DFT results

1. TaNi6Cd (space group No. 123), -3% biaxial strain in the (001) plane: DFT (LDA) computed Eg 0.00 eV
2. Y2Co5P2 (space group No. 123): DFT-HSE06 (remark: doubtful: it relaxed to a cell whose proportions differ from the given one's by over 8%) computed Eg 0.00 eV
3. NbZr3Se6Te2 (space group No. 156), on the lattice of NbMo3Se6Te2: rev-vdW-DF2 computed Eg 0.00 eV
4. Ta2Ir5Co (space group No. 38): rSCAN computed Eg 0.00 eV
5. CrRh4 (space group No. 87): BLYP computed Eg 0.00 eV
6. MnPtSi2 (space group P21): PBEsol+DMFT computed Eg 0.00 eV
7. IrB2 (space group No. 59): DFT-HSE06 computed Eg 0.00 eV
8. Cd2ZnSSe2 (space group No. 36), -2.4% uniaxial strain along [100]: DFT-HSE06 computed Eg 1.92 eV
9. In6WO12 (space group No. 148): TPSS computed Eg 2.04 eV
10. VWMoPd (space group P4mm), P4mm order with 43% unlike pairs: HISS computed Eg 0.00 eV
11. NbMn2Fe (space group No. 123): MS1 computed Eg 0.00 eV
12. GeAs2Te4 (space group No. 166): DFT-HSE06 computed Eg 0.47 eV
13. PbCd3Se2S2 (space group No. 1), P1 order with 50% unlike pairs: DFT-HSE06 computed Eg 2.04 eV
14. CTe2 (space group No. 60): HSEsol computed Eg 1.25 eV
15. Rb3SbF6 (space group No. 146): RS-DDH computed Eg 7.80 eV
16. Ni3Ga (space group No. 139), +0.75% uniaxial strain along [110]: HISS computed Eg 0.00 eV [lab value: unstrained Ni3Ga (Cu3Au type, Pm-3m): band gap = 0 eV (a metal, no gap)]
17. Hf2V2C3N (space group No. 166): HISS computed Eg 0.00 eV
18. MgTiPd4 (space group No. 65): MS-PBEl computed Eg 0.00 eV
19. Gd2Li2In (space group No. 127): DFT-HSE06 computed Eg 0.00 eV
20. C3H3BrN2O3 (space group No. 11): vdW-DF3-opt2 computed Eg 3.15 eV
21. Mg2CuGaSe4 (space group I-4), at 6 GPa: DFT-HSE06 computed Eg 2.64 eV
22. PbTiO3 (space group No. 38): DFT (LDA) computed Eg 1.95 eV
23. CrPt (space group Pmma), -1% biaxial strain in the (001) plane: DFT-r2SCAN computed Eg 0.00 eV
24. BaV4O9 (space group No. 59): DFT-r2SCAN computed Eg 0.00 eV
25. Ge6SiC (space group No. 156), -1.2% biaxial strain in the (0001) plane: N12 computed Eg 0.00 eV
26. ordered Mg0.25Cd0.75S0.5Te0.25Se0.25 (space group No. 6): HSEsol computed Eg 1.42 eV
27. ordered Sn0.5Ge0.5S0.5Te0.5 (space group No. 6): vdW-DF-C09 computed Eg 0.46 eV
28. Sr2RuAlSe6 (space group No. 225): HSE12s computed Eg 0.00 eV
29. Fe3In2Si4 (space group No. 63): HISS computed Eg 0.00 eV
30. Cd2ZnTe3 (space group Immm): DFT-HSE06 computed Eg 0.00 eV
31. ScPtAuAl (space group No. 216): DFT-r2SCAN computed Eg 0.00 eV
32. ordered In0.4Ga0.2Al0.4P (space group No. 119): r2SCANh computed Eg 2.32 eV